With r²SCAN, we obtain for orthorhombic RhMo$_2$B$_2$ (space group Immm) an interband ε2 (0.5 eV) of 53, an interband ε2 (0.75 eV) of 52, an interband ε2 (1 eV) of 47, an interband ε2 (1.25 eV) of 38, an interband ε2 (1.5 eV) of 39 and an interband ε2 (2 eV) of 29.

With r²SCAN, we obtain for hexagonal Sn$_4$Rh$_6$Sc (space group P$\bar{6}$m2) an interband ε2 (0.5 eV) of 56, an interband ε2 (0.75 eV) of 43, an interband ε2 (1 eV) of 41, an interband ε2 (1.25 eV) of 33, an interband ε2 (1.5 eV) of 26 and an interband ε2 (2 eV) of 19.